Computed values

Compound  Symmetry  Method  Remark  Result
CaMg3Cd2Bi4  P2/m, #10  r2SCAN+rVV10  -  energy above competing phases 28 meV/atom; states at Fermi level 0.08 per eV per atom
C21N  P-1, #2  r2SCAN+rVV10  -  energy above competing phases 44 meV/atom; cohesive energy 7.53 eV/atom; states at Fermi level 0.06 per eV per atom
YCoGe  P4/nmm, #129  r²SCAN  -  energy above competing phases 7 meV/atom; states at Fermi level 0.32 per eV per atom
Sn3Sb2Te6  R-3m, #166  r2SCAN+rVV10  -  energy above competing phases 15 meV/atom; states at Fermi level 0.04 per eV per atom
AlCr2TiN4  P3m1, #156  r²SCAN  -  energy above competing phases 112 meV/atom; cohesive energy 5.51 eV/atom; states at Fermi level 0.29 per eV per atom
Sr3PbPoTe3  Pm-3m, #221  r2SCAN+rVV10  with spin-orbit coupling  energy above competing phases 56 meV/atom
Nb5B3  P2/m, #10  r²SCAN  -  energy above competing phases 26 meV/atom; states at Fermi level 0.33 per eV per atom
Sr3LaWN5  P21/c, #14  r²SCAN  -  energy above competing phases 58 meV/atom; cohesive energy 5.32 eV/atom
Sc2TiSi  Pbcm, #57  r²SCAN  -  energy above competing phases 27 meV/atom; cohesive energy 4.88 eV/atom; states at Fermi level 0.57 per eV per atom
AgSbTeS  C2/m, #12  vdW-DF3-opt2  -  energy above competing phases 67 meV/atom
AuCr2SbO4  R3, #146  r2SCAN+U+rVV10  -  energy above competing phases 32 meV/atom
BiSbSe4  C2/m, #12  r2SCAN+rVV10  -  energy above competing phases 37 meV/atom
MgCu2Ag  P3, #143  r²SCAN  -  energy above competing phases 18 meV/atom; states at Fermi level 0.34 per eV per atom
MgTa2Mn  P4/nmm  r²SCAN  -  energy above competing phases 33 meV/atom; cohesive energy 5.25 eV/atom
Zr2PtSb4  P21/m, #11  r2SCAN+rVV10  -  energy above competing phases 90 meV/atom; states at Fermi level 0.40 per eV per atom
SrNdCrRuO6  P21, #4  r²SCAN  -  energy above competing phases 26 meV/atom
C3Sb5As  P-3, #147  r2SCAN+rVV10  -  energy above competing phases 15 meV/atom
La3Th9Sb13Te3  R3, #146  r2SCAN+rVV10  -  energy above competing phases 26 meV/atom
ZnGaSi2P4  C2, #5  r2SCAN+rVV10  -  energy above competing phases 26 meV/atom
Na2W4O13  P-1, #2  r²SCAN  -  energy above competing phases 76 meV/atom
CaAl5P3  Pm  r²SCAN  -  energy above competing phases 56 meV/atom; states at Fermi level 0.10 per eV per atom
ordered Sn0.5Ge0.25Si0.25  P21/m, #11  r²SCAN  -  energy above competing phases 34 meV/atom
NiBSb2  P-4m2, #115  r2SCAN+rVV10  -  energy above competing phases 90 meV/atom; states at Fermi level 0.50 per eV per atom
W2Re3C5  P-6m2, #187  r²SCAN  with spin-orbit coupling  energy above competing phases 156 meV/atom